Simulation summary

Q: What does r²SCAN give for cubic TiBeCs₂O₄ (F-43m)?
A: The shear modulus G is 43 GPa and the elastic modulus is 111 GPa.

Q: What does derived from displacements and Berry phases for the dielectric response (r2SCAN) give for monoclinic NbMnYO₆ (Cm)?
A: The wavenumber of the lowest infrared-active vibration is 141 1/cm.

Q: What does r²SCAN give for orthorhombic Re₂WHfN₆ (Amm2)?
A: The D_calc is 11.91 g/cm3, the decomposition energy (negative if stable) is -113 meV/atom and the cohesive energy Ec is 6.58 eV/atom.

Q: What does r²SCAN give for the hexagonal IrRe₆B₃(10-11) surface (P6₃mc)?
A: The surface energy is 3.4 J/m^2.

Task: estimate the r2SCAN+U result for cubic WNaK₂F₆ (Fm-3m).
Answer: E_form -2.9 eV/atom

Task: estimate the r2SCAN+rVV10 result for GeSiTe3 (R-3).
Answer: bulk modulus B0 18 GPa

Q: What does PBEsol, with the gap widened to HSE06's give for orthorhombic Zn₂MgO₃ (Imm2)?
A: The high-frequency dielectric constant with the band gap corrected to the HSE06 value is 3.5 and the static dielectric constant ε0 with a scissor correction to the HSE06 gap is 7.7.

Q: What does rev-vdW-DF2 give for rhombohedral BiTl₃O₃ (R3m)?
A: The calculated smallest valence-to-conduction band separation at the same k-point is 0.54 eV.

Task: estimate the Boltzmann equation in PET-MAD, on a structure that the potential relaxed and DFT didn't result for ZnGa2Te4 (I-4) (temperature: 300).
Answer: average lattice thermal conductivity at room temperature from the Boltzmann transport equation with a machine-learned potential 6.11 W m⁻¹ K⁻¹, MLIP-BTE lattice thermal conductivity κL in the best-conducting direction at room temperature 6.64 W m⁻¹ K⁻¹, phonon thermal conductivity κph in the direction where it is lowest, from the Boltzmann equation with an ML potential at room temperature 5.85 W m⁻¹ K⁻¹, max-to-min anisotropy ratio of the phonon thermal conductivity at room temperature from BTE calculations with a machine-learned force field 1.14, average lattice thermal conductivity without isotope scattering at room temperature from the Boltzmann transport equation with a machine-learned interatomic potential 6.29 W m⁻¹ K⁻¹ and mode-averaged relative phonon linewidth ⟨Γ/ω⟩ (MLFF + BTE, 300 K) 0.74 %

Q: What does HSE give for orthorhombic CuBiPbTeSe₂ (Pnma)?
A: The net spin moment is 0.0 μ_B/atom.

Q: What does r²SCAN give for monoclinic ZrPbSr₂O₆ (P2₁/c)?
A: The volume per atom is 14 Å³ per atom.

Task: estimate the HSE result for orthorhombic Al₃BN₄ (Pmn2₁).
Answer: calculated smallest valence-to-conduction band separation at the same k-point 6.06 eV, D_calc 3.37 g/cm3 and decomposition energy (negative if stable) 168 meV/atom